Calculated properties

* [In(CHN₄)(H₂O)₅]²⁺ complex in water, octahedral, singlet, ligand bound by 1 ring N; ligand, in any protonation state: tetrazolate: B3LYP-D4/C-PCM with 12 explicit outer waters dav(In–N_ring) 2.204 Å, mean bond length ⟨In–Ow⟩ 2.210 Å, nHB donated to outer-shell waters 10, total number of HBs accepted from the outer solvating waters 2